La<sub>2</sub>PtAl<sub>6</sub>Si<sub>4</sub> (R-3m, rhombohedral) | DFT (PBEsol) | density of states within about 0.4 eV of the Fermi level 0.300 states/eV per atom | shear modulus (Hill average) 47.10 GPa | Young's modulus (Hill average) 120.1 GPa | elastic constant C11 159.3 GPa | elastic constant C12 54.52 GPa | elastic constant C13 55.92 GPa